HISS+SOC predicts that the (10-10) surface plane of FrKI2 [R-3m, rhombohedral] (9.0-Å-thick slab) has a theoretical minimum direct energy gap of 3.503 eV.

r2SCAN+D3(BJ)-ATM predicts that Bi-site Sr (6-fold site) in pilsenite (Bi4Te3) (1-in-16 replacement) has an energy of substitution of -3.1 eV.